Computed values

BEEF-vdW predicts that Hf2CoMg (space group F-43m) has an energy of formation of 0.30 eV/atom.